Simulation summary

At the r2SCAN level, EuAu4Si2 (Cmmm) shows a largest local moment of 6.75 μB, a μ0M of 0.00 T, an absolute DOS spin polarization at EF of 0.00 % and a FM stabilisation energy against the most favourable competing order of -6 meV per magnetic atom.
At the r2SCAN level, Ti2Sr2Sb2OF2 (I4/mmm, No. 139) shows a largest local moment of 0.54 μB, a μ0M of 0.00 T, an absolute DOS spin polarization at EF of 0.00 % and a FM stabilisation energy against the most favourable competing order of -30 meV per magnetic atom.
At the r2SCAN level, hexagonal Mn3Ge shows a largest local moment of 3.67 μB, a μ0M of 0.563 T, an absolute DOS spin polarization at EF of 27 % and a FM stabilisation energy against the most favourable competing order of -88 meV per magnetic atom. Measurements on it find an ordered moment of 2.4 μB (D0_19, for Mn, 77 K, composition Mn3.4Ge). Measurements on Mn3Ge (D0_22, I4/mmm) find a saturation magnetisation of 0.09 T (298 K).
At the r2SCAN level, NiMn3Hf2 (R-3m, No. 166) shows a largest local moment of 3.13 μB, a μ0M of 0.97 T, an absolute DOS spin polarization at EF of 7 % and a FM stabilisation energy against the most favourable competing order of 14 meV per magnetic atom.